Computed values

PBE run on Ta2WCN2 (space group Amm2) finished: lattice parameter a = 2.903 Å, cell parameter along the b axis = 9.186 Å, cell parameter along the c axis = 5.189 Å, density ρ = 14.06 g/cm³, mean NN distance = 2.071 Å, shortest Ta nearest-neighbour distance = 2.182 Å
PBEsol run on ScAuCdAl (space group F-43m) finished: lattice parameter a = 6.638 Å, density ρ = 8.660 g/cm³, mean NN distance = 2.874 Å
PBEsol run on ZrPtGe (space group F-43m) finished: lattice parameter a = 6.133 Å, density ρ = 10.33 g/cm³, mean NN distance = 2.656 Å, shortest Zr nearest-neighbour distance = 2.656 Å, maximum first-shell bond length around zirconium = 2.656 Å
PBEsol run on Zn6P3As (space group R-3m) finished: lattice parameter a = 8.086 Å, cell parameter along the c axis = 9.688 Å, density ρ = 5.087 g/cm³, mean NN distance = 2.440 Å